| Compound | Symmetry | System | Functional | Remark | Result |
|---|---|---|---|---|---|
| amorphous InGaZnO4 with 6.9 OH per nm² | - | band of the Ga-O stretch of O bonded to Ga and Hf (mixed with the Hf-O stretch of O bonded to Ga and Hf; one mode per cell) at the reacting site after the step O-H* + HfCl4 → O-HfCl3* + HCl, 1.2 nm² cell | rev-vdW-DF2 | such values missed their lab check in r2SCAN+rVV10; one small patch, and a learned potential made the glass; the product may have lower forms | harmonic frequency 459 cm-1 |
| monoclinic ZrO2 | - | complex of Si at the Zr position and an interstitial F atom (Si_Zr–F_i), charge -1, C1 symmetry, local vibrational mode: the 3rd highest of 4 | RPBE at r2SCAN's lattice | its lab check passed, but had no case like this | harmonic vibrational frequency 941 cm-1 |
| β-Si3N4(0001) with NH2 and NH coverages of 6.0 and 6.0 nm⁻² | - | band of the rock of CH3 bonded to C (mixed with the rock of CH2 bonded to C and Ru; the lower in wavenumber of 2 such; 2 modes per cell) at the reacting site after the step Ru(dmbd)(CO)3 → Ru(dmbd)(CO)2* + CO (dmbd = 2,3-dimethylbutadiene), in-plane cell area of 1.5 nm² | rev-vdW-DF2 | such values missed their lab check in r2SCAN+rVV10; the product may have lower forms | intensity-weighted mean harmonic frequency 971 cm-1 |
| amorphous SiO2 with 4.1 OH/nm² | - | band of the scissor of CH2 bonded to two C (one mode per cell) at the reacting site before the step O-H* + O-Ru(EtCp)* → (O)2Ru* + EtCpH (earlier: Ru(EtCp)(dmpd) binds at O-H and loses dmpd as Hdmpd; dmpd = 2,4-dimethylpentadienyl), in-plane cell area of 1.5 nm² | DFT (PBEsol) | such values missed their lab check in r2SCAN+rVV10; one small patch, and a learned potential made the glass | harmonic frequency 1398 cm-1 |
| HfZrO4 | Pc | Si on Hf's site next to Si on Hf's site, polar orthorhombic phase, Hf and Zr in alternate (001) planes, charge 0, C1 symmetry, local vibrational mode: the 2nd highest of 3 found about its light atoms, mainly a stretch of O-Si | PBEsol at r2SCAN's lattice | its lab check passed, but had no case like this; may lie within the host's longitudinal optical band | harmonic vibrational frequency (96-site supercell, single k-point) 777 cm-1 |
| hydroxylated α-Al2O3(0001), with 15.3 bridging OH per nm² | - | band of the symmetric Mo-Cl stretch of Cl bonded to Mo (mixed with the motion of the slab's own bonds; one mode per cell) at the reacting site before the step O-MoCl4* + H2O → O-MoCl3(OH)* + HCl (earlier: MoCl5 binds at O-H and loses Cl as HCl), 1.4 nm² cell | r2SCAN+rVV10 | such values missed their lab check in r2SCAN+rVV10; less sure, as it couples to atoms that were held | harmonic frequency 358 cm-1; harmonic vibrational frequency upon H-to-D isotopic substitution 354 cm-1 |
| GaN | - | complex of Mn at the Ga position and an interstitial Be atom (Mn_Ga–Be_i), charge +2, Cs symmetry, local vibrational mode: the 3rd highest of 7, mostly of atoms other than the defect's Be, in a phonon gap | r2SCAN meta-GGA | its lab check passed, but had no case like this | harmonic vibrational frequency 516 cm-1 |
| NH2/H-terminated AlN(10-10) (one NH2 on each surface Al, one H on each surface N) | - | band of the antisymmetric N-H stretch of NH2 bonded to Hf (2 modes per cell) at the reacting site after the step N-H* + N-Hf(NH2)3* → (N)2Hf(NH2)2* + NH3 (earlier: HfCl4 binds at N-H and loses Cl as HCl, then NH3 replaces the grafted group's Cl with NH2, releasing HCl (three times)), in-plane cell area of 0.9 nm² | rev-vdW-DF2 | the product may have lower forms | intensity-weighted mean harmonic frequency 3462 cm-1 |
| 4H-SiC(0001), with one OH on each top Si atom | - | band of the rock of CH3 bonded to Si (mixed with the Si-O stretch of OH bonded to Si; the highest in wavenumber of 3 such; 3 modes per cell) at the reacting site after the step O-H* + SiMe3(NMe2) → O-SiMe3* + HNMe2, 1.0 nm² cell | rev-vdW-DF2 | an idealized termination; the product may have lower forms | intensity-weighted mean harmonic frequency 831 cm-1 |
| hydroxylated MgO(111), with 13.1 bridging OH per nm² | - | band of the symmetric Hf-N stretch of N bonded to two C and Hf (one mode per cell) at the reacting site after the step O-H* + Hf(NMe2)4 → O-Hf(NMe2)3* + HNMe2, 0.9 nm² cell | DFT (PBEsol) | such values missed their lab check in r2SCAN+rVV10; the product may have lower forms; less sure, as it couples to atoms that were held | harmonic frequency 498 cm-1 |
| Ge | - | complex of a substitutional C atom and a substitutional S atom (C_Ge–S_Ge), at the measured lattice, charge 0, C3v symmetry, local vibrational mode: the highest of 2, 2-fold degenerate | RPBE | - | harmonic vibrational frequency (64-site supercell, single k-point) 685 cm-1 |
| bare Mo(110) surface | - | band of the skeletal bend at C bonded to two C, Mo and N (mixed with the symmetric Mo-N stretch of NH bonded to C and two Mo; the 3rd highest in wavenumber of 3 such; one mode per cell) at the reacting site after the step aniline → NHPh* + H* (aniline dissociates at a bond to H), in-plane cell area of 1.1 nm² | rev-vdW-DF2 | such values missed their lab check in r2SCAN+rVV10; the product may have lower forms | harmonic frequency 460 cm-1 |
| hydroxylated (-111) face of monoclinic-phase HfO2 with singly coordinated OH at 2.3 nm⁻² and bridging OH at 2.3 nm⁻² | - | band of the Hf-O stretch of OH bonded to Hf (mixed with the torsion of OH bonded to Hf; one mode per cell) at the reacting site before the step O-H* + AlMe3 → O-AlMe2* + CH4, in-plane cell area of 1.3 nm² | r2SCAN+rVV10 | such values missed their lab check in r2SCAN+rVV10 | harmonic frequency 536 cm-1 |
| clean Si(001)-(2×1) surface | - | band of the Si-B stretch of BH2 bonded to Si and Sn (one mode per cell) at the reacting site after the step BH3(g) → BH2* + H* (at the two atoms of one dimer (bare Si and bare Sn)), in-plane cell area of 2.4 nm² | DFT (PBEsol) | the product may have lower forms | harmonic frequency 521 cm-1 |
| zinc-blende GaAs | F-43m | Ga on As's site next to N on As's site, charge -1, Cs symmetry, local vibrational mode: the highest of 3 | RPBE at r2SCAN's lattice | the cell may be too small | harmonic vibrational frequency (64-site supercell, single k-point) 484 cm-1 |
| bare Ag(111) surface | - | band of the rock of CH3 bonded to Si (mixed with the antisymmetric Si-C stretch of CH3 bonded to Si; the 3rd highest in wavenumber of 3 such; 2 modes per cell) at the reacting site after the step SiMe3(NMe2) → SiMe3* + NMe2*, in-plane cell area of 1.2 nm² | DFT (PBEsol) | such values missed their lab check in r2SCAN+rVV10; the product may have lower forms | intensity-weighted mean harmonic frequency 651 cm-1 |